Calculated properties

Q: What does HSE give for the P-P pair (PIn–PIn) in zincblende InP (F4̄3m) (most favourable atomic arrangement for each defect charge)?
A: The E(+2/0) - E_VBM is 1.13 eV, the d(ET − EV)/dp, +2/0 level is 8 meV/GPa and the shift per unit pressure of the (+2/0) trap depth measured from the conduction band edge, EC − ET is 80 meV/GPa.

Q: What does HSE give for an Ir-for-Zr substitution (IrZr) in monoclinic ZrO₂ (charge +3, spin 2, about C1 symmetry, nucleus: Ir with 6 O at 1.86 to 2.00 Å, part of the defect and with the most spin) (remark: transition-metal guests' couplings missed their lab check; the orbital term is left out, and may be large; the isotropic part lacks core polarization; in a test radical the isotropic part was over 25% off the all-electron value)?
A: The anisotropic ¹⁹³Ir hyperfine constant b (A∥ = a + 2b) is 0.62 MHz.

Q: What does RPBE//rev-vdW-DF2 give for the reaction CH3C(O)CHC(CH2)O* → CH3C(O)CHCCH2* + O* on Si-terminated IrSi(011) (axes b < a < c) precovered with 15.3 Si per nm² (1.57 nm² cell) (remark: not checked against measurements; the surface itself rearranges; an adsorbed state may be short-lived; the layer is metastable)?
A: The energy of reaction with all species adsorbed separately is -0.91 eV.

Q: What does r²SCAN give for cubic CuI (F4̄3m) (tensile axis ∥ [100], all other σij = 0) (remark: past the first instability in r2SCAN)?
A: The strain energy at 30% tensile strain is 214.4 meV/atom, the strain energy at 32.5% tensile strain is 250.5 meV/atom, the strain energy at 35% tensile strain is 288.8 meV/atom, the strain energy at 37.5% tensile strain is 329.1 meV/atom, the strain energy at 40% tensile strain is 371.1 meV/atom and the strain energy at 42.5% tensile strain is 414.9 meV/atom.

Task: estimate the rev-vdW-DF2 on r²SCAN+rVV10 geometries result for one H2O molecule in amorphous GeSe2 (at one cell's bottleneck, centred 2.47 Å from the nearest atom of the undisturbed glass, closest contact H to Se 2.38 Å) (remark: not checked against measurements; a learned potential made the glass; bonds of the glass change; a lower path may be missing; the top is approximate, as no saddle converged).
Answer: gas permeation barrier, taken as the maximum insertion energy along the easiest path through the glass with respect to the free gas 0.05 eV and diffusion energy barrier ΔE_diff (top of the easiest pathway through the glass, with the lowest-energy site as zero) 0.52 eV

Q: What does r²SCAN with HSE06 band edges give for Rh on Al's site in Ga3AlP4 (P-43m) (an ordered alloy) (remark: a lower state may be missing; such peaks were too low in GaN)?
A: The emission peak energy for radiative electron capture in charge state +1 is 1.04 eV.

Task: estimate the GGA-PBEsol result for an Al interstitial defect (Alᵢ) in 4H-SiC (4H polytype, charge state +1) (remark: from a small supercell, whose images affect the defect strongly).
Answer: Al-Si bond length (2 nearest Si atoms) 2.37 Å, harmonic aluminum–silicon stretch constant for the 2 closest silicon atoms 9.2 eV/Å², d(Al–Si) for the 3rd–4th nearest Si atoms 2.40 Å, k_stretch(Al–Si) for the 3rd–4th nearest Si 8.0 eV/Å², 5th shortest Al–Si interatomic distance 2.45 Å and k_stretch(Al–Si) for the 5th nearest Si 6.4 eV/Å²

Q: What does PBE0-D3(BJ) on r²SCAN+rVV10 geometries give for the reaction La-O + CH3OH → La-OCH3 + H-O of one molecule with one La-O bond in amorphous LaAlO3 (mean over 3 typical bonds) (remark: barely checked against measurements; a learned potential made the glass; probably about 0.2 eV too low, to judge by coupled cluster on molecules; the search is unsure in glasses with a metal; many such bonds gave no path; at some sites the attacked bond doesn't fully break; a higher saddle may lie on the way; at some sites it includes a lasting rearrangement of the glass)?
A: The reaction barrier measured from the free molecule and the empty glass is 2.17 eV.